Computed values

Task: estimate the DFT (LDA) result for zirconium palladium bismuth arsenide (Zr$_{3}$Pd$_{4}$Bi$_{2}$As$_{2}$) (#121).
Answer: conduction-band effective mass 0.23 mₑ

Q: What does DFT-r2SCAN give for CaMgS$_{2}$O$_{8}$ (#164)?
A: The conduction-band effective mass is 0.71 mₑ.

Task: estimate the PBEsol+D3 result for cadmium magnesium zinc telluride (Cd$_{2}$MgZn$_{3}$Te$_{6}$) (#1).
Answer: conduction-band effective mass 0.09 mₑ

Task: estimate the DFT-PBEsol result for calcium magnesium mercury fluoride (CaMgHgF$_{6}$) (#44).
Answer: conduction-band effective mass 0.57 mₑ

Q: What does DFT-PBEsol give for sodium lutetium telluride (NaLuTe$_{2}$) (#166)?
A: The conduction-band effective mass is 0.41 mₑ.

Q: What does rMS-RPBEl give for Sr$_{4}$SSe$_{3}$ (#47) (remark: doubtful)?
A: The conduction-band effective mass is 0.41 mₑ.

Q: What does DFT-r2SCAN give for Cd$_{3}$HgSSeTe$_{2}$ (#38)?
A: The conduction-band effective mass is 0.05 mₑ.

Task: estimate the r²SCAN+D4 result for potassium sodium zinc hydride (KNa$_{2}$ZnH$_{5}$) (#71).
Answer: conduction-band effective mass 0.37 mₑ

Task: estimate the DFT-r2SCAN result for gallium aluminum indium phosphide (Ga$_{2}$Al$_{4}$InP$_{7}$) (#8) (remark: doubtful).
Answer: conduction-band effective mass 0.36 mₑ

Q: What does HLE17 give for GaAlPSb (I212121)?
A: The conduction-band effective mass is 0.12 mₑ.

Task: estimate the DFT-HSE06 result for sodium lithium tin iodide (NaLiSn$_{2}$I$_{6}$) (#146) (remark: doubtful).
Answer: conduction-band effective mass 0.58 mₑ

Task: estimate the BEEF-vdW result for cesium potassium phosphide (CsK$_{2}$P) (#225).
Answer: conduction-band effective mass 0.16 mₑ

Q: What does PBEsol+U give for Be$_{3}$ZnS$_{3}$Te (#160)?
A: The conduction-band effective mass is 0.34 mₑ.

Q: What does LMBJ give for MgCdSi$_{2}$P$_{4}$ (#82)?
A: The conduction-band effective mass is 0.41 mₑ.

Task: estimate the DFT-PBEsol result for KRb3Cl4F4 (Amm2, #38).
Answer: conduction-band effective mass 1.45 mₑ

Task: estimate the DFT (LDA) result for InSiTe3 (C2/m) (remark: doubtful).
Answer: conduction-band effective mass 0.46 mₑ